amorphous form of In$_{2}$O$_{3}$, O atom (bonded to 4 In at 2.18 to 2.28 Å) (the lower in coupling of 2 such), defect-free, quenched sample 5
functional: LAK on r2SCAN geometries
remark: such values missed their lab check; a learned potential made the glass; the sign means little, as η is near 1
quadrupole coupling C_Q of ¹⁷O: -2.17 MHz